Within r2SCAN meta-GGA, rhombohedral LuHfN2 (No. 166) is found to have a shear modulus μ of 179 GPa and an E of 428 GPa.
Within r2SCAN meta-GGA, orthorhombic BiInO4 (No. 65) is found to have a shear modulus μ of 65 GPa and an E of 171 GPa.
orthorhombic NbIrB3 (No. 63) was studied in r2SCAN meta-GGA, where its shear modulus μ equals 166 GPa and its E equals 424 GPa.
tetragonal Zr2GaSb3 (No. 115) was studied in r2SCAN+rVV10, where its shear modulus μ equals 70 GPa and its E equals 171 GPa.
monoclinic LiPbI3 (No. 11) was studied in r2SCAN+rVV10, where its shear modulus μ equals 5 GPa and its E equals 14 GPa.
Within r2SCAN+rVV10, rhombohedral ZnAlAsS (No. 160) is found to have a shear modulus μ of 40 GPa and an E of 102 GPa.
AuAlTeS (Cc) was studied in r2SCAN+rVV10, where its shear modulus μ equals 16 GPa and its E equals 41 GPa.
Within r2SCAN+U+rVV10, triclinic Gd3CuO6 (No. 2) is found to have a shear modulus μ of 59 GPa and an E of 154 GPa.
trigonal Na3SrMnN3 (No. 162) was studied in r2SCAN meta-GGA, where its shear modulus μ equals 14 GPa and its E equals 37 GPa.
SrTcO3 (Pnma) was studied in r2SCAN meta-GGA, where its shear modulus μ equals 80 GPa and its E equals 210 GPa.
hexagonal HfFe6Ge4Si2 (No. 191) was studied in r2SCAN meta-GGA, where its shear modulus μ equals 97 GPa and its E equals 241 GPa.
Within r2SCAN+U, LiTl2Er2W4O16 (P1) is found to have a shear modulus μ of 52 GPa and an E of 134 GPa.
tetragonal Zn4TeSe3 (No. 121) was studied in r2SCAN meta-GGA, where its shear modulus μ equals 29 GPa and its E equals 74 GPa.
Within r2SCAN meta-GGA, orthorhombic Ba3Pb2(BO3)3Br (No. 20) is found to have a shear modulus μ of 24 GPa and an E of 63 GPa.
K2Pt3Te4 (Fmmm) was studied in r2SCAN+rVV10, where its shear modulus μ equals 10 GPa and its E equals 28 GPa.
Y3GaO (Cmcm) was studied in r2SCAN meta-GGA, where its shear modulus μ equals 57 GPa and its E equals 140 GPa.
Within r2SCAN meta-GGA, cubic Ta6SnSb (No. 200) is found to have a shear modulus μ of 72 GPa and an E of 194 GPa.
Within r2SCAN+rVV10, monoclinic Cu2CdSiTe3Se (No. 8) is found to have a shear modulus μ of 24 GPa and an E of 63 GPa.
triclinic Sr5Ti5O13 (No. 2) was studied in r2SCAN meta-GGA, where its shear modulus μ equals 78 GPa and its E equals 198 GPa.
monoclinic Zn2SnSiN4 (No. 7) was studied in r2SCAN meta-GGA, where its shear modulus μ equals 92 GPa and its E equals 236 GPa.
Within r2SCAN meta-GGA, orthorhombic Zr4CuO2 (No. 63) is found to have a shear modulus μ of 80 GPa and an E of 209 GPa.
Sc2AgGe2 (P4/mbm) was studied in r2SCAN meta-GGA, where its shear modulus μ equals 58 GPa and its E equals 146 GPa.
Within r2SCAN+rVV10, AgInSnS4 (Imma) is found to have a shear modulus μ of 23 GPa and an E of 64 GPa.
Within r2SCAN meta-GGA, triclinic Pd7Au4Hg (No. 2) is found to have a shear modulus μ of 44 GPa and an E of 121 GPa.
Within r2SCAN meta-GGA, tetragonal Tb5Zn4Tl (No. 123) is found to have a shear modulus μ of 36 GPa and an E of 90 GPa.
Within r2SCAN meta-GGA, PrRhIn (P-62m) is found to have a shear modulus μ of 32 GPa and an E of 86 GPa.
Within r2SCAN meta-GGA, zircon-type LaVO4 is found to have a shear modulus μ of 35 GPa and an E of 95 GPa.
Within r2SCAN+rVV10, tetragonal ScZr2In (No. 123) is found to have a shear modulus μ of 42 GPa and an E of 109 GPa.
Within r2SCAN+rVV10, Cu2ZnGeTeSe3 (Cm) is found to have a shear modulus μ of 29 GPa and an E of 75 GPa.
Within r2SCAN meta-GGA, ScNiSn (P-62c) is found to have a shear modulus μ of 61 GPa and an E of 155 GPa.
hexagonal ScMoB4 (No. 191) was studied in r2SCAN meta-GGA, where its shear modulus μ equals 220 GPa and its E equals 511 GPa.
monoclinic Cd2Ga2Se5 (No. 4) was studied in r2SCAN+rVV10, where its shear modulus μ equals 20 GPa and its E equals 50 GPa.